ZnNiMnF6 [P42nm]
functional: r2SCAN+U
largest atom-resolved magnetic moment: 4.25 μ_B
magnetization: 0.33 T
ferromagnetic stabilization energy relative to the lowest competing magnetic order: -13 meV per magnetic atom

SiBCP [R3m]
functional: GGA-PBE
net magnetic moment μ: 0.00 μ_B/atom

Ba4Lu2Ti2O11 [R-3m]
functional: HSE
volume: 16.3 Å^3/atom

Zn4FeScO7 [R3m]
functional: r2SCAN+U
formation energy per atom: -2.11 eV/atom